Simulation summary

Task: estimate the PBEsol result for Ge2Sn4Se5Te (P3m1) ((11-20) in-plane biaxial strain of -1%) (remark: without LO-TO splitting).
Answer: maximum zone-center phonon frequency (no LO-TO splitting) 170 cm⁻¹

Q: What does PBEsol+D3(BJ) give for HgCs4P2 (R-3m) (remark: without LO-TO splitting)?
A: The maximum zone-center phonon frequency (no LO-TO splitting) is 356 cm⁻¹.